First-principles data

Formula	Space group	Functional	Remark	Result
F₆UY	Fm-3m, No. 225	r2SCAN+U	-	μ0M 0.19 T
O₅SnSrV	C2/c, No. 15	r2SCAN+U	-	average QTAIM atomic volume of Sr 16.7 Å^3; average QTAIM atomic volume of Sn 10.0 Å^3; average QTAIM atomic volume of V 8.5 Å^3; average QTAIM atomic volume of O 15.0 Å^3
Nb5WMo6	Immm	r2SCAN	-	λ_dip (reflectance) 550 nm; dip reflectance 53 %
BaY₂Zn₃	P4/mmm, No. 123	r2SCAN	-	ωp 3.70 eV; rms Fermi velocity ⟨v_F²⟩^(1/2) 4.28 ×10⁵ m/s; product of electrical resistivity ρ and carrier mean free path λ 16.4 ×10⁻¹⁶ Ω m²; minimum plasma energy ħω_p 2.82 eV; max. plasma freq. 4.07 eV; product of bulk resistivity and mean free path (ρ0λ) along the optimal axis 13.6 ×10⁻¹⁶ Ω m²
CaLaPd₄Si₄	P4/mmm, No. 123	r2SCAN	metallic, and in good metals electrons carry most of the heat	Pugh's ductility index (B/G) 2.31; longitudinal sound velocity vL 5.35 km/s; shear sound velocity 2.81 km/s; average speed of sound 3.14 km/s; characteristic Debye temperature Θ 357 K; minimum lattice thermal conductivity 0.89 W/(m K)
Sc3PtAl3Ge2	P-62m	r2SCAN	-	ωp 3.09 eV; rms Fermi velocity ⟨v_F²⟩^(1/2) 3.75 ×10⁵ m/s; product of electrical resistivity ρ and carrier mean free path λ 20.8 ×10⁻¹⁶ Ω m²; minimum plasma energy ħω_p 2.69 eV; max. plasma freq. 3.27 eV; product of bulk resistivity and mean free path (ρ0λ) along the optimal axis 19.1 ×10⁻¹⁶ Ω m²
Na3NiPd2O6	C2/m	r2SCAN+U	-	largest sphere-integrated spin magnetic moment 1.69 μ_B
Ga₃RuSc₂	R-3m, No. 166	r2SCAN	-	reflectance (λ = 450 nm) 45 %; reflectance (λ = 550 nm) 47 %; reflectance (λ = 633 nm) 50 %; reflectance (λ = 650 nm) 51 %